DFT results

When the reaction SiHCl2* → SiHCl* + Cl* (decomposition of an adsorbed fragment; the group's Cl moves to a surface Ge atom that is three or more bonds from its site, and its Si atom bonds to a surface Ge atom that is two bonds from its site) at the two atoms of one dimer (Ge-SiHCl2 and Ge-H) on otherwise uncovered germanium (001) surface with 2×1 periodicity (in-plane supercell area 2.56 nm²) is calculated with r2SCAN+rVV10 (remark: not checked against measurements; a state with two lone dangling bonds may have a lower, spin-polarized form; the reference surface relaxed to a lower form), the reaction energy (negative = exothermic) is 0.50 eV. When hexagonal molybdenum silicide (MoSi2) [No. 180] (C40-type, sheared along [-12-10] on the (0001) plane, remaining stresses relaxed to zero) is calculated with RPBE (remark: treated as a metal, though r2SCAN gives it a small gap), the τ_true(γ = 24.5%) is 0.42 GPa. We ran r2SCAN+rVV10 on Sr/Si co-substituted AlN in the layered hexagonal phase, kept flat, with cation-site fractions of 8.33% and 8.33%, respectively (no applied stress, one SQS realization with cell contents Al40Sr4Si4N48) (remark: the same calculation in HSE06 missed its lab check) and found that its theoretical energy gap (counting any defect levels) is 3.1 eV. When the P21/c monoclinic phase of Hf0.5Zr0.5O2 with Sr dopants at 6.25% of cation sites and charge-neutralizing O vacancies at 3.12% of sites (film constrained in plane to the (001) net of the polar phase, biaxially strained by -2%, own lowest-energy orientation, alloy modeled by one Hf15Zr15Sr2O62 SQS) is calculated with r2SCAN+rVV10 (remark: not checked against measurements), the energy above the polar Pca2_1 film is -6.3 meV per formula unit. When one Kr atom in amorphous phase of La2Si2O7 (energetically preferred site in one glass model, centered 2.25 Å from the nearest atom of the unperturbed network, closest approach Kr–O at 2.88 Å) is calculated with r2SCAN on r2SCAN+rVV10 geometries (remark: not checked against measurements; a learned potential made the glass; bonds of the glass change), the binding energy of the dissolved species in the host (free gas as zero, negative if bound) is 0.97 eV. We ran LAK ΔSCF on r2SCAN geometries on an Al atom (bonded to 4 O at 1.83 to 2.01 Å and 2 Mo at 2.80 to 3.14 Å; 2.4 Å into the amorphous Al2O3 from the electrode's outer plane) in a stack of Al2O3 (amorphous) between the (110) faces of two molybdenum electrodes (remark: atoms' shifts narrowly missed their lab check; one small model of the interface; the stack has a lower, rebuilt form; the oxide's binding energies are probably too high) and found that its Al 2p CEBE (zero at EF, scale calibrated to one measured line) is 74.16 eV. We ran DFT (PBEsol) on the band of the twist of NH2 bonded to Al and Hf (mixed with the bend of NH bonded to three Al; one mode per cell) at the reacting site after the step N-H* + N-Hf(NH2)3* → (N)2Hf(NH2)2* + NH3 (earlier: HfCl4 binds at N-H and loses Cl as HCl, then NH3 replaces the grafted group's Cl with NH2, releasing HCl (three times)) on AlN(10-10) slab with a single H adsorbed on every top-layer N and a single NH2 on every top-layer Al (0.9 nm² per periodic cell) (remark: not checked against measurements; the product may have lower forms) and found that its IR intensity per cell with the field normal to the surface is 0.2 km/mol. When 2H-WSe2 (P63/mmc) with Cl on 6.25% of the Se sites (2.0×10²¹ cm⁻³) (bulk layered crystal, periodic array of neutral dopants, at the undoped r2SCAN+rVV10 lattice, no spin-orbit coupling) is calculated with r2SCAN on r2SCAN+rVV10 geometries (remark: the same calculation in HSE06 missed its lab check), the theoretical doping-induced band gap change between the host-like band edges is -0.101 eV. We ran hybrid DFT (HSE06) on Zr on Hf's site next to interstitial Cu in monoclinic HfO2 [P21/c] (charge +2, spin 1/2, about C1 symmetry, nucleus: O with 1 Cu at 1.91 Å, 2 Hf at 2.15 to 2.18 Å and 1 Zr at 2.23 Å, 1.91 Å from the atom with the most spin) (remark: the sign means little, as η is near 1) and found that its nuclear quadrupole coupling constant of ¹⁷O is -3.25 MHz and its EFG asymmetry parameter η is 0.91. When vanadium incorporated on the B sublattice in c-BN (charge 0, spin 1, about Td symmetry, nucleus: N with 4 B at 1.54 to 1.57 Å, 3.98 Å from the atom with the most spin, mean of 12 alike) is calculated with DD-PBE0 on HSE06 geometries, the isotropic ¹⁴N hfcc is 0.33 MHz, the dipolar hyperfine coupling T of ¹⁴N (A∥ = A_iso + 2T) is 0.10 MHz, the e²Qq/h (¹⁴N) is -0.37 MHz and the Voronoi atomic spin population ρ is 0.001 electrons. When a Si atom (bonded to 1 B at 2.05 Å and 3 Si at 2.38 to 2.39 Å; bonded to the added B; 1.7 Å into the Si from the Si/SiO2 interface at the channel's upper face) at a Si dangling bond (backed by two Si and one O) with B in place of the Si (charge 0; 1.0 Å into the Si from the Si/SiO2 interface at the channel's upper face) in a stack of HfO2/SiO2/(001) Si heterostructure is calculated with r2SCAN ΔSCF on HSE06 geometries (remark: atoms' shifts narrowly missed their lab check; one small model of the interface; the frozen core made Si's shifts 12% too large in test molecules), the Si 2p binding energy shift with respect to the average in the interior of defect-free silicon is -0.14 eV. We ran DFT (r2SCAN) on Y(Ti) in hexagonal titanium silicide (Ti5Si3) [No. 193] (lowest-energy inequivalent site, rich limits bounded by the elemental phases or spontaneous vacancy formation, competing compounds not considered) (remark: not checked against measurements) and found that its heat of solution of bulk yttrium at the Ti-rich limit is 0.92 eV and its heat of solution of bulk yttrium at the Si-rich limit is -0.39 eV. We ran r2SCAN with semicore states on the 24 Zn atoms in amorphous In-Ga-Zn oxide (In:Ga:Zn = 1:3:2) (defect-free, quenched sample 8) (remark: such values missed their lab check; a learned potential made the glass) and found that its overall mean magnitude of the ⁶⁷Zn NMR quadrupolar coupling C_Q is 21.4 MHz, its ⟨abs(C_Q)⟩ of ⁶⁷Zn over the 19 sites with 4 Zn–O bonds each is 19.3 MHz and its ⟨abs(C_Q)⟩ of ⁶⁷Zn over the 3 sites with 5 Zn–O bonds each is 16.6 MHz. When Mn substituting for Si at the coincidence interface of tetragonal MoSi2(110) with Ti-terminated TiN(111) (one solute atom per 0.71 nm², matched at 4:9 surface cells, rotated by 0.1°, TiN strained by 0.9% and 0.6%) is calculated with DFT (r2SCAN) (remark: not checked against measurements; an idealized interface, with no sites tried inside the TiN), the minimum segregation energy over all sites, relative to a substitutional site in bulk MoSi2 (negative if bound) is -0.46 eV. We ran DFT (r2SCAN) on a Ga atom (neighbours O at 1.92, 1.94, 1.97, 2.00, 2.03 and 2.26 Å; nearest metal Ga at 2.74 Å) in amorphous In-Ga-Zn oxide (In:Ga:Zn = 1:4:1) (defect-free, quenched sample 8) (remark: not checked against measurements; a learned potential made the glass) and found that its initial-state Ga 1s core-level shift (CLS) from the mean Ga binding energy in the defect-free film is -0.04 eV. When an individual Al atom on the (211) surface of W is calculated with transition-state theory on PBEsol (remark: the same calculation in r2SCAN+rVV10 missed its lab check on barriers), the hopping rate per path in the easiest direction at 25 °C is 83000 s⁻¹, the hopping rate per path in the easiest direction at 100 °C is 3e+06 s⁻¹, the hopping rate per path in the easiest direction at 250 °C is 1.7e+08 s⁻¹ and the hopping rate per path in the easiest direction at 400 °C is 1.7e+09 s⁻¹.